Computed values

r2SCAN with HSE06 band edges gives a N self-interstitial in magnesium germanium nitride (MgGeN₂) in I4̄2d (μ_i fixed by the host's decomposition phases) (remark: further charges may be stable) a formation energy with Fermi level at valence band top (charge +3) of 2.16 eV.
r2SCAN with HSE06 band edges gives N on O's site in double perovskite Ba2MgWO6 in Fm-3m (in the growth that favours it most) a formation energy with Fermi level at valence band top (charge +3) of -1.07 eV and a formation energy with Fermi level at valence band top (charge +2) of -0.61 eV.
r2SCAN with HSE06 band edges predicts that H in an interstitial position in Ba₂ScO₃F in I4mm (at the allowed chemical potentials that minimize its formation energy) has a formation energy with Fermi level at valence band top (charge +1) of -1.19 eV.
r2SCAN with HSE06 band edges gives a Co atom occupying a Zn lattice site in Sr₂ZnPdO₅ in Cmc2₁ (μ_i fixed by the host's decomposition phases) (remark: further charges may be stable) a formation energy with Fermi level at valence band top (charge +3) of -1.10 eV and a formation energy with Fermi level at valence band top (charge +2) of -0.80 eV.
r2SCAN with HSE06 band edges gives an Al atom occupying a Ti lattice site in Ag₂Ti₄O₉ in C2/m (4i site, fractional coordinates 0.3, 0, 0.61, in equilibrium with the competing phases the host would decompose into) (remark: further charges may be stable) a formation energy with Fermi level at valence band top (charge 0) of 0.51 eV and a formation energy with Fermi level at valence band top (charge -1) of 1.26 eV.
r2SCAN with HSE06 band edges predicts that a F atom occupying a S lattice site in Tb₂Ti₂O₅S₂ in I4/mmm (at the allowed chemical potentials that minimize its formation energy) (remark: further charges may be stable) has a formation energy with Fermi level at valence band top (charge 0) of 0.61 eV.
r2SCAN with HSE06 band edges gives an Al atom occupying a Sn lattice site in strontium stannate (SrSnO₃) in Imma (at the allowed chemical potentials that minimize its formation energy) (remark: further charges may be stable; The perfect crystal gains by a distortion that a defect or a carrier set off in another calculation, so it is probably unstable at 0 K, and these numbers are for the undistorted form) a formation energy with Fermi level at valence band top (charge +2) of 0.22 eV, a formation energy with Fermi level at valence band top (charge +1) of 1.00 eV and a formation energy with Fermi level at valence band top (charge 0) of 1.76 eV.
r2SCAN with HSE06 band edges gives a F atom occupying an O lattice site in Hf₃ZrO₈ in P1̄ (most favourable growth environment for this defect, position 2i, (x, y, z) = (0.43, 0.35, 0.83)) (remark: further charges may be stable) a formation energy with Fermi level at valence band top (charge 0) of 0.75 eV.
r2SCAN with HSE06 band edges gives a S atom occupying a N lattice site in BaHfN₂ in P4/nmm (Wyckoff 2c, x = 0.25, y = 0.25, z = 0.68, in the chemical potential limit that most favors the defect) (remark: further charges may be stable) a formation energy with Fermi level at valence band top (charge +1) of -0.32 eV.
r2SCAN with HSE06 band edges gives La on Tm's site in LaTmO3 in Pnma (in the growth that favours it most) (remark: further charges may be stable) a formation energy with Fermi level at valence band top (charge 0) of 0.99 eV.
r2SCAN with HSE06 band edges gives a Ta self-interstitial in M-yttrium tantalate in C2/c (at the allowed chemical potentials that minimize its formation energy) (remark: further charges may be stable) a formation energy with Fermi level at valence band top (charge +1) of 0.54 eV.
r2SCAN with HSE06 band edges predicts that a Ti-on-Mg antisite in MgTi₂O₂(PO₄)₂ in P2₁/c (at the allowed chemical potentials that minimize its formation energy) (remark: further charges may be stable) has a formation energy with Fermi level at valence band top (charge 0) of 0.59 eV.
r2SCAN+rVV10 with HSE06 band edges predicts that a C atom occupying a P lattice site in Sr₃In₂P₄ in Pnnm (4g site at (0.24, 0.57, 0), under growth conditions most favorable to the defect) has a formation energy with Fermi level at valence band top (charge +1) of 3.10 eV.
r2SCAN with HSE06 band edges predicts that a Mn atom occupying a Cu lattice site in CuHg₂AlS₄ in I4̄ (at the allowed chemical potentials that minimize its formation energy) (remark: further charges may be stable) has a formation energy with Fermi level at valence band top (charge +1) of -0.76 eV.
r2SCAN with HSE06 band edges predicts that a Ta atom occupying a Ti lattice site in titanium dioxide-II in Pbcn (at the allowed chemical potentials that minimize its formation energy) (remark: further charges may be stable) has a formation energy with Fermi level at valence band top (charge +1) of -3.38 eV.
r2SCAN with HSE06 band edges predicts that a missing O atom in pseudowollastonite (calcium metasilicate) in C2/c (Wyckoff site 8f, x = 0.15, y = 0.15, z = 0.19, optimal growth conditions for forming this defect) (remark: further charges may be stable) has a formation energy with Fermi level at valence band top (charge +2) of -4.10 eV.